Computed values

Compound & Symmetry & System & Method & Theoretical energy gap [eV] & measured \\
\hline
HgZn2SSe2 & Imm2 & (010) surface, 4.0 Å film & PBEsol & 1.6 & - \\
intermetallic SrNi₂In₂ & C2/m & - & HSE06 & 0.0 & - \\
(0001)-oriented intermetallic NbNi₃ surface & P6₃/mmc & 8.5 Å film & HSE06 & 0.0 & - \\
BaPt4B4 & I4/m & (001) surface, 7.0 Å film & mBEEF & 0.0 & - \\
KSnH & Ama2 & (100) surface, 7.0 Å film & PBEsol & 1.0 & - \\
strontium tin sulfide Sr₅SnS₆ & C2/m & - & HSE06 & 2.8 & - \\
BaAl2Sn2 & P4/nmm & (100) surface, 7.6 Å film & TASK & 0.0 & - \\
intermetallic Ag₂In₅Sn & Cm & - & optPBE-vdW & 0.0 & - \\
(110)-oriented intermetallic Ta₂VW₃ surface & P4/mmm & 6.7 Å film & HSE06 & 0.0 & - \\
Co3CuAl4 & P4/mmm & (110) surface, 4.0 Å film & r2SCAN & 0.0 & - \\
(110)-oriented monoclinic V₆C₅ surface & C2/m & 4.2 Å film & HSE06 & 0.0 & bulk V6C5 (phase not stated): band gap 0 eV (metallic, no gap) \\
Ca2Pd2Ag & Immm & (100) surface, 6.7 Å film & HSE06 & 0.0 & - \\